DFT results

According to r2SCAN molecular dynamics, the recoil ejection of HF from the surface of HF-modified (5.5 nm⁻²) reconstructed a-SiO$_2$ surface with free OH (single-trajectory MD, 1.144 eV outward-normal recoil of the intact HF, which has no covalent bonds to the surface and its F 2.78 Å below the highest atom, 1.45 nm² cell, 0 K) (remark: may be off, as the trajectory didn't conserve energy well; a learned potential made the glass) has a magnetisation integrated within the HF group's atomic spheres at t = 134.8 fs of 0.00 Bohr magnetons, a magnetisation integrated within the HF group's atomic spheres at t = 163.3 fs of 0.00 Bohr magnetons and a magnetisation integrated within the HF group's atomic spheres at t = 197.8 fs of 0.00 Bohr magnetons.